With r²SCAN+rVV10, we obtain for the reaction Si-O + H2S → Si-SH + H-O of one molecule with one Si-O bond in organosilicate glass (SiCOH) with CH2 as a quarter of its bridges (modelled as Si32C16O48H32) (at one 1.62 Å bond picked as typical, with the attacked Si bonded to 3 O and 1 C, and the leaving O to 2 Si at an angle of 133° to the bond) (remark: not checked against measurements; the glass is a bond-switching model) an energy of the pre-reaction complex relative to the gas-phase molecule and the bare glass of -0.60 eV.
With PBE0-D3(BJ) on r²SCAN+rVV10 geometries, we obtain for the reaction B-O + HCl → B-Cl + H-O of one molecule with one B-O bond in borosilicate glass (Si$_{30}$B$_{8}$O$_{72}$ model, Si:B = 15:4) (for one 1.37 Å bond taken as typical, with O (linking 1 B and 1 Si at 131°) displaced from the attacked B (3-fold coordinated by O)) (remark: not checked against measurements; the glass is a bond-switching model) an energy of the pre-reaction complex relative to the gas-phase molecule and the bare glass of -0.13 eV.
Calculations on the reaction Hf-O + H2 → Hf-H + H-O of one molecule with one Hf-O bond in La$_{2}$Hf$_{2}$O$_{7}$ glass (at one 2.15 Å bond picked for a low transition state and for a low product, with the attacked Hf bonded to 6 O, and the leaving O to 2 Hf and 2 La at angles of 90°, 123° and 126° to the bond) with PBE0-D3(BJ) on r²SCAN+rVV10 geometries (remark: not checked against measurements; a learned potential made the glass; other bonds change too; the search is unsure in glasses with a metal; the energy may include a settling of the glass) yield an energy of the pre-reaction complex relative to the gas-phase molecule and the bare glass of 0.35 eV.
With r²SCAN on r²SCAN+rVV10 geometries, we obtain for the reaction Ge-Ge + CH3OH → Ge-OCH3 + H-Ge of one molecule with one Ge-Ge bond in GeSe glass (one scissile bond of 2.55 Å chosen for a low-energy transition state, 1 Se and 3 Ge around the attacked Ge, 3 Se and 1 Ge around the leaving Ge at 110°, 110° and 127° to the scissile bond) (remark: not checked against measurements; a learned potential made the glass; other bonds change too) an energy of the pre-reaction complex relative to the gas-phase molecule and the bare glass of 0.99 eV.
With PBE0-D3(BJ) on r²SCAN+rVV10 geometries, we obtain for the reaction Si-O + NH3 → Si-NH2 + H-O of one molecule with one Si-O bond in amorphous SiO_x (x = 1.5) in a supercell of composition Si$_{44}$O$_{66}$ (at one Si–O bond taken as typical, 1.62 Å long and at 150° to the leaving atom's other bond, attacked Si coordinated to 3 O and 1 Si, leaving O to 2 Si) (remark: not checked against measurements; the glass is a bond-switching model) an energy of the pre-reaction complex relative to the gas-phase molecule and the bare glass of -0.48 eV.
With rev-vdW-DF2 on r²SCAN+rVV10 geometries, we obtain for the reaction Hf-O + NH3 → Hf-NH2 + H-O of one molecule with one Hf-O bond in amorphous HfAl2O5 (at one 3.89 Å bond picked for a low transition state, with the attacked Hf bonded to 6 O, and the leaving O to 1 Al and 2 Hf at angles of 64°, 67° and 134° to the bond) (remark: not checked against measurements; a learned potential made the glass; other bonds change too; the search is unsure in glasses with a metal; counted from a lower form of the glass) an energy of the pre-reaction complex relative to the gas-phase molecule and the bare glass of -0.45 eV.
With rev-vdW-DF2 on r²SCAN+rVV10 geometries, we obtain for the reaction Zr-O + NH3 → Zr-NH2 + H-O of one molecule with one Zr-O bond in Zr$_{2}$Al$_{2}$O$_{7}$ glass (reaction at one typical 2.17 Å bond, where the attacked Zr has 8 O ligands and the departing O binds 1 Al and 2 Zr at 97° and 112° to that bond) (remark: not checked against measurements; a learned potential made the glass; other bonds change too; the search is unsure in glasses with a metal) an energy of the pre-reaction complex relative to the gas-phase molecule and the bare glass of 1.30 eV.
Calculations on the reaction Si-Si + HBr → Si-Br + H-Si of one molecule with one Si-Si bond in a-SiC:H with 42 at.% H (modeled as Si$_{40}$C$_{44}$H$_{60}$) (for cleavage of one typical 2.31 Å bond between the Si under attack (bound to 1 H, 2 C, 1 Si) and the departing Si (bound to 2 C, 2 Si, at 103°, 113° and 114° to that bond)) with rev-vdW-DF2 on r²SCAN+rVV10 geometries (remark: not checked against measurements; the glass is a bond-switching model) yield an energy of the pre-reaction complex relative to the gas-phase molecule and the bare glass of 0.44 eV.